When AsGa8P6Sb [#8] is calculated with PBE, the orientationally averaged effective hole mass (harmonic average) is 0.166 m_0.